Calculated properties

m-ZrO2 (010) slab in vacuum (P21/c, 7 cation layers), nothing adsorbed on either face / PBEsol on r²SCAN+rVV10 geometries (remark: not checked against measurements) / γ_surf (mean of both faces) 1.4 J m-2 / total energy relative to the bulk m-phase (P21/c) 324.4 meV per cation / magnitude of the vacuum-level step across the film 0.00 eV
nickel disilicide (NiSi2) [Fm-3m, cubic], (210) facet, outer planes as cut: Si2/Ni/Si2/Ni at depths of 0.0/0.6/1.2/1.8 Å / rev-vdW-DF2 (remark: not checked against measurements; in this method the crystal is unstable against its neighbouring phases) / γ_surf (at mid-range chemical potentials) 1.4 J m-2 / γ_surf (Si-poor limit) 1.4 J m-2 / γ_surf (Si-rich limit) 1.4 J m-2
unsupported (111) nanosheet comprising 2 cationic layers of orthorhombic Pbcn-HfO2, indices defined for lattice constants 4.9, 5.7, 5.2 Å, nothing adsorbed / LDA on r²SCAN+rVV10 geometries (remark: not checked against measurements) / γ_surf (mean of both faces) 1.6 J m-2 / total energy relative to the bulk m-phase (P21/c) 1348.4 meV per cation / ΔE_bulk of the parent phase relative to the m-phase (P21/c) 184.9 meV per cation / magnitude of the vacuum-level step across the film 0.00 eV
m-Hf0.5Zr0.5O2 (-101) slab in vacuum (P21/c, 5 cation layers), interleaved Hf and Zr atomic planes, adsorbate-free / PBEsol on r²SCAN+rVV10 geometries (remark: not checked against measurements) / γ_surf (mean of both faces) 1.4 J m-2 / total energy relative to the bulk m-phase (P21/c) 624.4 meV per cation / magnitude of the vacuum-level step across the film 0.05 eV
zirconium disilicide (ZrSi2) [Cmcm, orthorhombic], (010) facet, outer planes as cut: Zr/Si/Si/Zr at depths of 0.0/0.8/2.3/3.1 Å, axes: 3.7 × 14.8 × 3.7 Å / rev-vdW-DF2 (remark: not checked against measurements) / γ_surf (at mid-range chemical potentials) 2.4 J m-2 / γ_surf (Si-poor limit) 2.3 J m-2 / γ_surf (Si-rich limit) 2.4 J m-2
ruthenium monosilicide (RuSi) [Pm-3m, cubic], (111) facet, outer planes as cut: Ru/Si/Ru/Si at depths of 0.0/0.8/1.7/2.5 Å / optB88-vdW//rev-vdW-DF2 (remark: not checked against measurements) / γ_surf (at mid-range chemical potentials) 2.1 J m-2
dinickel silicide (Ni2Si) [Pnma, orthorhombic], (011) facet, outer planes as cut: Ni2/Ni2/Ni2/Si2 at depths of 0.0/0.3/1.2/1.4 Å, axes: 5.0 × 3.7 × 7.0 Å / RPBE//rev-vdW-DF2 (remark: not checked against measurements) / γ_surf (at mid-range chemical potentials) 2.1 J m-2
a free-standing (001) film of 10 cation layers cut from rutile (P42/mnm) TiO2, 2×2 cell, with 4 HCl taken up on each face per 84 Å² cell / LDA on r²SCAN+rVV10 geometries (remark: not checked against measurements) / γ_surf (mean of both faces, relative to the crystal and free HCl at 0 K) 0.1 J m-2 / [E(slab + n HCl) − E(bare slab) − n E(HCl)]/n -1.928 eV